DFT results

| formula | space group | functional | K_0 [GPa] |
|---|---|---|---|
| Cu4TiTe4 | I-42m | PET-OMat-S (machine-learned potential) | 52 |
| BaAgAl2 | C2/m | PET-OMAD-S (machine-learned potential) | 42 |
| stannite-type Zn2CuGaSe4 | - | PBEsol | 69 |
| Hf3Zr5N8 | P3m1 | PET-MAD-S 1.6 (machine-learned potential) | 230 |
| chalcopyrite MgSiP2 | I-42d | r2SCAN | 80 |
| ZrPt2S6 | C2/m | rVV10 | 42 |
| Ti2TaGe2 | P4/mbm | PBEsol | 166 |
| Ti2RuAl3 | P6_3/mmc | PBEsol | 148 |